Simulation summary

Within DFT (r2SCAN), EuNbO2N in P4/mmm is found to have a formation energy of -2.48 eV per atom.
Within DFT (r2SCAN), Fe3Co4Al in I41/amd is found to have a volume of 11.4 Å³ per atom.
NbScRa2O6 in I4/mmm was studied in hybrid DFT (HSE06), where its calculated band gap equals 4.20 eV.
Within r²SCAN+rVV10, PtCa3I4 in P-3m1 is found to have a mass that the first step gives off as I of 15.4 %.
BeHF in Cmc2_1 was studied in r²SCAN+rVV10, where its volume equals 8.7 Å³ per atom.
Within DFT (r2SCAN), Ti5O7 in C2/m is found to have a formation energy of -3.08 eV per atom.
CrMoBr2Cl4 in Fdd2 was studied in r²SCAN+U+rVV10, where its volume equals 25.3 Å³ per atom.
MgBF4I in P4_2/ncm was studied in DFT (r2SCAN), where its density equals 3.27 g/cm³ and its cohesive energy equals 4.63 eV/atom.
MoHg2P2S2 in P3m1 was studied in r²SCAN+rVV10, where its formation energy equals -0.40 eV per atom.
Within DFT (r2SCAN), RbCrO2 in I-42d is found to have a largest atomic moment of 2.33 μB, a magnetisation of 0.53 T and a lead of parallel spins over the best other order of 46 meV per magnetic atom.
Within DFT (r2SCAN), PdPb3 in Cmce is found to have a formation energy of -0.17 eV per atom.
MoNbSr2O6 in I4/m was studied in hybrid DFT (HSE06), where its calculated band gap equals 1.28 eV.